DFT results

* Si0.5Ge0.5(100)-(2×1), with one H on each dimer atom, etch step (*Ge)(*GeH)(*Si)SiH + HCl(g) → (*Ge)(*GeH)(*Si)SiCl + H2(g) (HCl replacing H), at a site where one Si atom starts bonded to H at 1.49, Si at 2.36, Ge at 2.40, Ge at 2.45 Å, 1.22 nm² cell: r²SCAN+rVV10 (remark: one random arrangement of the alloy) length of the newly formed Si-Cl bond in the product 2.08 Å